Relaxed structures from a DFT study of interstitial Zn at the Ga core of the Frank partial of vacancy type in GaAs (F-43m)

They can include metastable forms and reference structures, such as a clean host or a free molecule. Learned potentials proposed many of the starting structures, and made any amorphous part.

The defect in the dipole's cell (As308Ga308Zn, charge -1, net moment 1 μB), relaxed in r2SCAN:
617
Lattice="21.3215 -21.2769 -1.8854 20.0624 21.2769 1.9412 0 0 16.0337" pbc="T T T"
Ga 26.293 -11.038 0.034
As 26.295 -8.578 0.041
Ga 28.542 -7.6 0.022
As 33.081 -7.482 0.038
Ga 7.86 -6.633 0.038
As 7.908 -4.167 0.029
As 35.274 -3.735 0.044
Ga 10.273 -3.611 -0.037
Ga 3.35 -2.957 0.025
Ga 37.631 -2.846 0.047
As 3.493 -0.473 0.038
As 37.704 -0.347 0.038
As 19.105 -18.337 0.08
Ga 21.493 -17.577 0.086
As 21.584 -15.114 0.068
Ga 23.944 -14.338 0.06
Ga 16.953 -14.087 0.07
As 23.972 -11.873 0.051
As 17.005 -11.624 0.066
Ga 19.352 -10.94 0.063
Ga 12.427 -10.394 0.071
As 19.382 -8.491 0.063
As 12.443 -7.942 0.084
Ga 21.705 -7.747 0.057
Ga 14.811 -7.384 0.057
Ga 35.27 -6.266 0.051
As 21.71 -5.302 0.062
As 28.498 -5.189 0.06
As 14.843 -4.954 0.059
Ga 24.008 -4.522 0.058
Ga 17.187 -4.323 0.069
Ga 30.575 -3.929 0.071
As 24.118 -2.091 0.078
As 17.238 -1.906 0.092
Ga 19.551 -1.171 0.076
Ga 26.41 -1.24 0.054
Ga 12.689 -0.595 0.089
Ga 14.95 2.116 0.215
As 12.595 1.739 0.86
Ga 9.477 7.564 1.797
As 7.364 6.178 1.938
As 14.088 7.65 1.924
As 9.535 10.023 1.879
As 16.305 11.025 1.947
Ga 11.693 11.313 1.92
Ga 27.464 -14.295 2.035
As 27.477 -11.791 2.042
Ga 29.688 -10.628 2.018
As 29.763 -8.167 2.039
Ga 25.148 -7.768 2.049
As 8.954 -7.563 2.048
Ga 31.9 -6.811 2.044
As 4.497 -3.84 2.027
Ga 6.885 -3.169 2.038
Ga 34.054 -2.936 2.046
As 7.157 -0.666 2.03
As 34.072 -0.291 2.029
Ga 4.809 0.312 2.021
Ga 38.949 0.459 2.04
Ga 31.911 1.051 2.032
Ga 25.296 1.954 2.037
As 4.97 2.814 2.004
As 32.17 3.525 2.008
Ga 7.38 3.603 2.011
Ga 34.554 4.059 2.011
As 25.299 4.362 2.02
As 18.534 4.525 2.045
Ga 27.643 4.932 2.007
Ga 20.821 5.304 2.025
As 34.658 6.54 2.004
As 27.721 7.365 1.996
As 20.842 7.743 1.991
Ga 30.097 7.88 1.999
Ga 23.155 8.481 1.991
Ga 16.33 8.581 1.964
As 30.121 10.332 1.992
As 23.184 10.924 1.977
Ga 25.523 11.606 1.981
Ga 18.608 11.866 1.961
As 25.559 14.052 1.972
As 18.634 14.323 1.95
Ga 20.973 15.104 1.961
As 21.041 17.564 1.953
As 22.679 -18.407 2.094
Ga 17.94 -17.484 2.084
As 25.121 -15.152 2.065
As 18.064 -15.005 2.073
Ga 20.426 -14.275 2.074
As 20.48 -11.811 2.066
As 13.544 -11.327 2.064
Ga 22.817 -11.046 2.058
Ga 15.898 -10.71 2.069
As 22.839 -8.588 2.059
As 15.92 -8.261 2.072
Ga 18.267 -7.618 2.068
Ga 11.303 -6.959 2.058
As 25.137 -5.32 2.059
As 18.29 -5.183 2.074
As 11.319 -4.48 2.063
Ga 20.603 -4.45 2.067
Ga 27.389 -4.384 2.076
As 31.911 -4.306 2.062
Ga 13.726 -4.111 2.064
As 20.674 -2.014 2.072
As 27.639 -1.962 2.107
As 13.697 -1.718 2.071
Ga 22.979 -1.249 2.069
Ga 16.071 -1.073 2.082
As 22.985 1.181 2.052
As 16.251 1.318 2.093
Ga 18.517 2.095 2.064
Ga 13.985 5.255 2.129
As 11.563 4.746 2.524
As 12.742 1.496 3.381
As 10.851 6.877 3.675
Ga 29.557 -1.693 3.761
Ga 12.899 8.267 3.913
As 12.897 10.699 3.931
As 15.148 14.249 3.942
As 17.497 17.601 3.94
As 19.964 20.877 3.94
Ga 26.281 -11.041 4.047
As 12.444 -7.932 4.039
Ga 28.521 -7.585 4.036
As 33.084 -7.479 4.046
As 35.284 -3.733 4.046
Ga 3.349 -2.96 4.023
Ga 26.309 -1.255 4.024
As 3.493 -0.477 3.996
As 37.713 -0.349 4.045
Ga 1.158 0.397 3.989
As 30.532 0.507 3.994
Ga 35.367 0.524 4.021
Ga 15.033 2.114 4.028
As 8.554 2.61 4.042
As 35.621 3.058 4.017
Ga 3.751 3.647 3.99
As 28.73 4.112 4.028
As 21.91 4.455 4.038
Ga 31.115 4.498 4.022
Ga 24.216 5.197 4.038
Ga 17.426 5.345 4.048
As 31.205 6.952 4.007
Ga 33.571 7.491 4.01
As 24.267 7.626 3.997
As 17.434 7.779 3.989
Ga 26.606 8.279 3.979
Ga 19.729 8.585 3.997
As 26.638 10.712 3.98
As 19.744 11.034 3.973
Ga 29.01 11.258 3.992
Ga 15.131 11.768 3.952
Ga 22.07 11.795 3.979
As 22.115 14.252 3.968
Ga 24.467 14.967 3.977
Ga 17.463 15.131 3.952
Ga 19.867 18.401 3.95
As 19.109 -18.339 4.091
Ga 21.497 -17.581 4.099
As 21.583 -15.118 4.08
Ga 23.942 -14.344 4.073
Ga 16.944 -14.101 4.075
As 23.965 -11.878 4.064
As 16.999 -11.637 4.07
Ga 19.346 -10.948 4.07
Ga 12.432 -10.384 4.053
As 26.286 -8.58 4.053
As 19.376 -8.499 4.07
Ga 21.699 -7.756 4.064
Ga 14.808 -7.365 4.081
Ga 7.856 -6.636 4.054
Ga 35.277 -6.263 4.055
As 21.7 -5.313 4.07
As 28.512 -5.188 4.062
As 14.831 -4.931 4.092
Ga 23.997 -4.541 4.063
Ga 17.181 -4.322 4.077
As 7.897 -4.171 4.06
Ga 30.558 -3.858 4.051
Ga 37.639 -2.846 4.058
As 24.048 -2.109 4.098
As 17.231 -1.904 4.068
Ga 19.54 -1.163 4.061
Ga 12.697 -0.787 4.131
Ga 8.238 0.108 4.145
As 26.376 1.134 4.053
As 19.556 1.267 4.095
Ga 21.855 2.021 4.053
As 15.165 4.506 4.091
Ga 10.265 -3.643 4.168
Ga 11.033 3.096 4.247
As 10.343 -1.229 4.81
Ga 28.599 1.815 4.771
Ga 9.56 7.327 5.794
As 9.601 9.876 5.838
As 7.349 6.142 5.902
As 13.996 7.522 5.947
Ga 11.689 11.302 5.929
Ga 27.498 -14.317 6.049
As 27.491 -11.808 6.039
Ga 29.721 -10.675 5.963
As 29.779 -8.197 6.01
Ga 31.894 -6.79 6.034
As 31.895 -4.271 6.045
As 4.463 -3.852 6.036
Ga 34.073 -2.946 6.049
As 27.725 -1.95 6.028
As 34.13 -0.326 6.031
Ga 4.663 0.334 6.024
Ga 38.965 0.456 6.05
Ga 31.936 0.88 5.994
Ga 25.214 1.921 6.039
As 4.951 2.817 5.994
As 32.153 3.421 6
Ga 7.376 3.597 6.016
Ga 34.527 4.032 6.016
As 25.334 4.348 6.024
Ga 27.666 5.06 6.011
Ga 20.805 5.293 6.044
As 34.647 6.518 6.015
As 27.706 7.458 6.002
As 20.853 7.735 5.998
Ga 30.099 7.897 6.003
Ga 16.247 8.515 5.985
Ga 23.164 8.481 6.001
As 30.127 10.346 5.999
As 23.185 10.922 5.985
As 16.283 10.98 5.963
Ga 25.528 11.587 5.99
Ga 18.589 11.844 5.974
As 25.559 14.038 5.984
As 18.624 14.308 5.96
Ga 20.965 15.096 5.968
As 21.038 17.559 5.956
As 22.69 -18.405 6.108
Ga 17.939 -17.482 6.09
As 25.138 -15.152 6.075
As 18.061 -15.003 6.082
Ga 20.422 -14.273 6.081
As 20.478 -11.81 6.075
As 13.533 -11.309 6.069
Ga 22.815 -11.043 6.068
Ga 15.895 -10.725 6.074
As 22.84 -8.584 6.067
As 15.919 -8.282 6.074
Ga 25.149 -7.762 6.057
As 8.968 -7.57 6.057
Ga 18.262 -7.626 6.075
Ga 11.352 -7.087 6.071
As 25.148 -5.311 6.062
As 18.279 -5.192 6.079
As 11.404 -4.662 6.08
Ga 20.59 -4.459 6.072
Ga 27.408 -4.381 6.061
Ga 13.738 -4.007 6.099
Ga 6.83 -3.168 6.055
As 20.621 -2.024 6.081
As 13.846 -1.565 6.14
Ga 22.919 -1.254 6.081
Ga 16.194 -1.032 6.091
As 6.915 -0.646 6.077
As 22.934 1.173 6.058
As 16.051 1.37 6.134
Ga 18.382 2.11 6.084
As 18.505 4.536 6.073
Ga 13.891 5.073 6.08
As 12.102 3.434 6.386
Ga 28.608 1.828 7.245
As 10.369 -1.185 7.34
Ga 29.592 -1.703 7.792
As 10.706 6.874 7.852
Ga 12.825 8.207 7.939
As 12.881 10.664 7.937
As 15.145 14.249 7.95
As 17.506 17.604 7.95
Ga 26.292 -11.042 8.048
Ga 28.544 -7.62 8.026
As 33.075 -7.459 8.043
As 7.908 -4.167 8.047
Ga 10.273 -3.611 7.98
Ga 3.351 -2.957 8.042
Ga 26.331 -1.225 7.955
Ga 8.309 0.211 7.967
Ga 1.16 0.399 8.03
As 30.544 0.508 8.001
Ga 35.372 0.526 8.038
As 26.397 1.154 8.024
As 8.588 2.821 8.037
As 35.62 3.057 8.021
Ga 3.771 3.647 8.001
As 28.734 4.121 7.996
As 21.919 4.452 8.044
Ga 31.12 4.494 7.984
Ga 24.223 5.191 8.016
As 31.206 6.95 8.001
Ga 33.568 7.504 8.012
As 24.265 7.621 8.011
As 17.445 7.778 7.985
Ga 26.605 8.273 8.024
Ga 19.737 8.583 7.992
As 26.634 10.706 8.005
As 19.746 11.031 7.979
Ga 29.004 11.255 8.002
Ga 15.109 11.762 7.957
Ga 22.069 11.792 7.986
As 22.107 14.246 7.976
Ga 24.455 14.958 7.982
Ga 17.462 15.132 7.96
Ga 19.878 18.405 7.96
As 19.994 20.881 7.95
As 19.105 -18.337 8.097
Ga 21.493 -17.577 8.103
As 21.584 -15.115 8.084
Ga 23.944 -14.34 8.075
Ga 16.95 -14.091 8.086
As 23.971 -11.876 8.067
As 17.002 -11.628 8.082
Ga 19.348 -10.944 8.079
Ga 12.426 -10.396 8.086
As 26.293 -8.583 8.054
As 19.377 -8.495 8.079
As 12.442 -7.944 8.1
Ga 21.7 -7.753 8.071
Ga 14.81 -7.385 8.073
Ga 7.86 -6.633 8.055
Ga 35.275 -6.261 8.066
As 21.699 -5.308 8.074
As 28.514 -5.211 8.052
As 14.841 -4.956 8.076
Ga 23.997 -4.537 8.058
Ga 17.185 -4.325 8.087
Ga 30.563 -3.891 8.059
As 35.287 -3.732 8.057
Ga 37.643 -2.847 8.065
As 24.072 -2.103 8.062
As 17.231 -1.907 8.114
Ga 19.541 -1.17 8.102
Ga 12.689 -0.596 8.109
As 3.493 -0.472 8.055
As 37.715 -0.35 8.054
As 19.561 1.261 8.059
Ga 21.858 2.019 8.063
Ga 10.698 4.375 8.143
As 15.109 4.516 8.12
Ga 17.382 5.347 8.082
Ga 14.951 2.114 8.233
As 12.595 1.738 8.88
Ga 9.477 7.566 9.816
As 14.091 7.645 9.938
As 9.537 10.026 9.899
Ga 11.688 11.328 9.929
Ga 29.686 -10.626 10.038
Ga 27.366 -4.436 10.043
As 31.916 -4.29 10.044
As 4.497 -3.839 10.045
As 27.519 -2.006 9.996
As 7.156 -0.666 10.047
As 34.093 -0.294 10.039
Ga 4.808 0.312 10.039
Ga 31.935 1.028 9.994
Ga 25.3 1.942 10.049
As 4.97 2.814 10.022
As 32.166 3.508 10.001
Ga 7.38 3.604 10.028
Ga 34.552 4.051 10.022
As 25.302 4.352 10.036
Ga 27.646 4.923 10.025
Ga 20.821 5.304 10.046
As 7.364 6.179 9.955
As 34.654 6.534 10.018
As 27.722 7.359 10.011
As 20.842 7.743 10.01
Ga 30.096 7.877 10.005
Ga 23.155 8.48 10.011
Ga 16.331 8.581 9.981
As 30.12 10.33 10.004
As 23.184 10.924 9.995
As 16.307 11.024 9.964
Ga 25.523 11.607 9.998
Ga 18.609 11.866 9.979
As 25.558 14.053 9.989
As 18.635 14.323 9.968
Ga 20.974 15.105 9.979
As 21.042 17.564 9.971
As 22.678 -18.407 10.112
Ga 17.941 -17.483 10.1
As 25.12 -15.151 10.082
As 18.065 -15.004 10.091
Ga 20.426 -14.275 10.09
Ga 27.463 -14.295 10.052
As 20.479 -11.813 10.083
As 27.476 -11.79 10.059
As 13.546 -11.323 10.079
Ga 22.815 -11.05 10.074
Ga 15.9 -10.707 10.085
As 22.833 -8.594 10.074
As 15.921 -8.259 10.088
As 29.758 -8.162 10.055
Ga 25.142 -7.782 10.063
As 8.954 -7.565 10.064
Ga 18.269 -7.617 10.084
Ga 11.303 -6.96 10.074
Ga 31.892 -6.81 10.052
As 25.113 -5.337 10.065
As 18.292 -5.181 10.091
As 11.319 -4.481 10.08
Ga 20.606 -4.45 10.084
Ga 13.727 -4.111 10.082
Ga 6.884 -3.17 10.056
Ga 34.07 -2.929 10.054
As 20.687 -2.014 10.089
As 13.698 -1.718 10.091
Ga 22.996 -1.249 10.089
Ga 16.073 -1.073 10.106
Ga 38.951 0.46 10.059
As 22.988 1.179 10.066
As 16.252 1.317 10.113
Ga 18.518 2.095 10.085
As 18.534 4.524 10.064
Ga 13.985 5.251 10.145
As 11.563 4.745 10.541
Zn 29.628 -1.629 11.049
As 12.742 1.496 11.4
As 10.851 6.876 11.691
Ga 12.899 8.267 11.922
As 12.899 10.698 11.934
As 33.087 -7.497 12.045
Ga 30.552 -3.863 12.017
Ga 3.348 -2.96 12.041
As 3.492 -0.477 12.014
Ga 1.157 0.397 12.007
As 30.563 0.544 11.99
Ga 35.364 0.531 12.049
Ga 15.034 2.114 12.046
As 35.62 3.064 12.035
Ga 3.75 3.648 12.007
As 28.74 4.106 12.045
Ga 31.121 4.511 12.017
As 31.207 6.962 12.013
Ga 33.575 7.496 12.024
As 24.27 7.619 12.013
As 17.434 7.78 12.006
Ga 26.607 8.279 11.992
Ga 19.729 8.586 12.015
As 26.638 10.712 11.995
As 19.745 11.035 11.991
Ga 29.011 11.256 12.006
Ga 15.131 11.768 11.967
Ga 22.07 11.796 11.997
As 15.149 14.249 11.957
As 22.115 14.252 11.986
Ga 24.468 14.967 11.995
Ga 17.464 15.131 11.969
As 17.499 17.601 11.961
Ga 19.868 18.401 11.969
As 19.965 20.878 11.959
As 19.107 -18.338 12.109
Ga 21.496 -17.58 12.116
As 21.584 -15.116 12.098
Ga 23.943 -14.341 12.09
Ga 16.957 -14.085 12.092
As 23.967 -11.874 12.081
As 17.007 -11.624 12.087
Ga 26.284 -11.033 12.064
Ga 19.354 -10.94 12.088
Ga 12.434 -10.381 12.069
As 26.292 -8.568 12.07
As 19.382 -8.492 12.087
As 12.446 -7.93 12.056
Ga 21.705 -7.751 12.081
Ga 28.525 -7.554 12.052
Ga 14.811 -7.363 12.099
Ga 7.857 -6.638 12.071
Ga 35.273 -6.269 12.07
As 21.709 -5.306 12.087
As 28.483 -5.142 12.072
As 14.835 -4.928 12.11
Ga 24.007 -4.532 12.082
Ga 17.186 -4.32 12.096
As 7.898 -4.172 12.077
As 35.277 -3.736 12.063
Ga 37.634 -2.846 12.076
As 24.109 -2.102 12.099
As 17.244 -1.903 12.088
Ga 26.398 -1.264 12.105
Ga 19.559 -1.166 12.085
Ga 12.696 -0.788 12.148
As 37.709 -0.347 12.063
As 26.392 1.123 12.061
As 19.562 1.265 12.113
Ga 21.863 2.016 12.073
As 8.554 2.61 12.059
As 15.165 4.506 12.109
As 21.914 4.451 12.056
Ga 24.222 5.187 12.056
Ga 17.425 5.346 12.066
Ga 10.265 -3.644 12.185
Ga 8.237 0.108 12.162
Ga 11.032 3.095 12.264
As 10.342 -1.229 12.826
Ga 28.598 1.811 12.811
Ga 30.54 -1.693 13.352
Ga 9.559 7.328 13.81
As 7.348 6.143 13.919
As 9.598 9.876 13.856
Ga 11.692 11.29 13.933
Ga 29.711 -10.675 13.98
As 29.76 -8.2 14.03
Ga 31.898 -6.868 14.049
As 34.114 -0.322 14.049
Ga 4.663 0.334 14.041
Ga 31.978 1.014 14.047
As 4.951 2.817 14.011
As 32.178 3.516 14.016
Ga 7.376 3.597 14.033
Ga 34.555 4.068 14.035
As 25.345 4.335 14.041
Ga 27.67 5.066 14.022
As 34.662 6.546 14.032
As 13.994 7.524 13.961
As 27.708 7.463 14.015
As 20.854 7.734 14.014
Ga 30.101 7.897 14.018
Ga 16.245 8.516 14.001
Ga 23.166 8.479 14.016
As 30.129 10.347 14.015
As 23.185 10.921 14.001
As 16.281 10.98 13.98
Ga 25.528 11.586 14.006
Ga 18.587 11.845 13.99
As 25.559 14.038 14.001
As 18.624 14.308 13.978
Ga 20.965 15.097 13.985
As 21.037 17.559 13.975
As 22.69 -18.406 14.125
Ga 17.938 -17.48 14.109
As 25.137 -15.152 14.092
As 18.063 -15 14.1
Ga 20.424 -14.272 14.099
Ga 27.497 -14.318 14.066
As 20.48 -11.808 14.092
As 27.486 -11.809 14.057
As 13.538 -11.3 14.088
Ga 22.816 -11.041 14.085
Ga 15.9 -10.718 14.092
As 22.841 -8.583 14.085
As 15.924 -8.276 14.091
Ga 25.149 -7.761 14.077
As 8.969 -7.571 14.074
Ga 18.268 -7.621 14.093
Ga 11.354 -7.086 14.088
As 25.142 -5.312 14.086
As 18.288 -5.187 14.097
As 11.405 -4.662 14.096
Ga 20.601 -4.455 14.092
Ga 27.392 -4.37 14.102
As 31.89 -4.381 14.057
Ga 13.739 -4.006 14.116
As 4.464 -3.853 14.053
Ga 6.831 -3.169 14.072
Ga 34.046 -2.975 14.067
As 20.661 -2.022 14.099
As 27.692 -1.957 14.118
Ga 22.977 -1.264 14.104
Ga 16.197 -1.032 14.107
As 6.915 -0.647 14.094
Ga 38.959 0.457 14.069
As 22.947 1.166 14.076
Ga 25.231 1.902 14.061
Ga 18.386 2.109 14.1
As 18.506 4.536 14.089
Ga 13.889 5.075 14.095
Ga 20.806 5.291 14.06
As 13.848 -1.565 14.156
As 16.054 1.37 14.15
As 12.103 3.433 14.403
Ga 28.597 1.843 15.287
As 10.368 -1.185 15.356
Ga 29.935 -1.65 15.718
As 10.707 6.873 15.867
Ga 8.309 0.211 15.984
Ga 1.159 0.398 16.046
As 35.618 3.063 16.04
Ga 3.77 3.647 16.018
As 28.738 4.142 16.011
Ga 31.125 4.518 16.022
Ga 24.226 5.188 16.027
As 31.209 6.968 16.026
Ga 33.573 7.514 16.033
As 24.267 7.619 16.025
As 17.444 7.779 16.001
Ga 12.825 8.207 15.954
Ga 26.606 8.274 16.04
Ga 19.737 8.583 16.008
As 12.879 10.664 15.951
As 26.635 10.707 16.021
As 19.746 11.031 15.995
Ga 29.006 11.253 16.02
Ga 15.107 11.761 15.973
Ga 22.069 11.792 16.002
As 15.141 14.248 15.966
As 22.107 14.246 15.992
Ga 24.455 14.957 15.998
Ga 17.459 15.132 15.977
As 17.501 17.604 15.968
Ga 19.874 18.405 15.978
As 19.99 20.882 15.968
Ga 35.356 0.528 16.062
As 30.578 0.623 16.052
As 26.399 1.146 16.062
As 19.566 1.26 16.074
Ga 21.864 2.015 16.078
As 8.588 2.821 16.054
As 15.108 4.519 16.136
As 21.922 4.45 16.058
Ga 17.382 5.348 16.098
Ga 10.699 4.375 16.159
